Y8MnAl7O24 [P-1] | r2SCAN0 | formation enthalpy: -3.62 eV/atom
MnNb3Se8 [P-6m2] | r2SCAN+rVV10 | formation enthalpy: -0.90 eV/atom
monoclinic zinc metasilicate pyroxene | r²SCAN | formation enthalpy: -2.46 eV/atom; vs lab value: formation enthalpy -1262 kJ/mol (monoclinic, 298 K)
ordered Hf₀.₅Zr₁.₅S₃ [#12] | r2SCAN+rVV10 | formation enthalpy: -1.86 eV/atom